Zr4CdGa intermetallic (space group I422) | HSE | volume per atom 21.4 Å³ per atom
Al2SSe2 (space group I41md) | r²SCAN+D4 | direction-averaged optical dielectric constant 4.296 | isotropically averaged refractive index n(λ → ∞) 2.073 | signed birefringence (n_ε − n_ω) -0.025
titanium tin carbide (Ti2Sn3C5) (space group R3m) | GGA-PBEsol | theoretical bandgap energy 0.79 eV
ordered InI0.5Br0.5 (space group P-1) | optPBE-vdW | formation energy per atom -0.69 eV atom⁻¹
SrMg2Cu intermetallic (space group R3m) | r²SCAN | average DOS within approximately ±0.2 eV of the Fermi level 0.628 states/eV per atom | Fermi-surface average of v_F 5.861 10⁵ m/s | direction-averaged Drude plasma frequency 5.256 eV | intraband plasma frequency ω_p (E ∥ ab) 5.825 eV | intraband plasma frequency ω_p (E ∥ c) 3.874 eV | direction-averaged resistivity scaling figure of merit (ρ_0λ) 12.92 10⁻¹⁶ Ω m²
scandium lutetium aluminum oxide (ScLu2AlO6) (space group C2/m) | GGA-PBEsol | hole effective mass (harmonic mean over directions) 1.212 m_e | Hill-averaged shear modulus G_H 72.06 GPa | Hill-averaged Young's modulus 191.1 GPa | Poisson's ratio (Voigt–Reuss–Hill average) 0.326 | longitudinal sound velocity v_l (polycrystalline) 5.970 km/s
Cs2Li2Cd2Se3S (space group C2) | HSE | theoretical smallest direct gap 2.754 eV
indium gallium aluminum antimonide (InGa2AlSb4) (space group R3m) | rVV10 | theoretical bandgap energy 0.00 eV
Ag2HgGeTe4 (space group I-42m), (100)-plane biaxial strain: +1% | rev-vdW-DF2 | volume per atom 33.9 Å³ per atom
Sc3SiC (space group Pm-3m) | GGA-PBEsol | formation energy per atom -0.75 eV atom⁻¹
Ta2CuAl5 intermetallic (space group P4/mmm), same cell size and shape as Mo2CuAl5 | mBEEF | average DOS within approximately ±0.2 eV of the Fermi level 0.540 states/eV per atom
calcium sulfide (CaS3) (space group Aea2) | HSE | volume per atom 22.6 Å³ per atom
BaSrSn2N4 (space group I-4) | AM05 (remark: doubtful) | direction-averaged optical dielectric constant 6.612 | isotropically averaged refractive index n(λ → ∞) 2.571
rhombohedral BaTiO3 | AM05 | theoretical bandgap energy 2.34 eV; vs experiment: BaTiO3 (P4mm): band gap 3.1 eV (undoped, approximate)
wurtzite AlN (space group P63mc), +2% uniaxial strain along [0001], other dimensions held | DD-r²SCANH | theoretical bandgap energy 6.43 eV; vs experiment: unstrained AlN (2H, P63mc): band gap 6.2 eV (direct)
CuC2N3 (space group Cmcm), -1% biaxial strain in the (010) plane | DFT-LDA (remark: doubtful: it relaxed to a cell whose proportions differ from the given one's by over 8%) | theoretical bandgap energy 1.70 eV